First-principles data

Within rVV10, dithiobiurea [No. 14] is found to have an average volume per atom of 10.6 Å³/atom.
K₅PtAuO₂ [No. 123] was studied in DFT-PBEsol, where its average volume per atom equals 28.0 Å³/atom.